Calculated properties

formula & symmetry & functional & result \\
\hline
Cu2 Ni1 O2 & C2/c, no. 15 & r2SCAN+DMFT at 600 K with no U on the anions, paramagnetic, at long wavelengths & n(ω→0) from DMFT 2.49 \\
C1 Ru2 Si1 Y1 & Cmcm, no. 63 & r²SCAN & bulk elastic modulus 195 GPa \\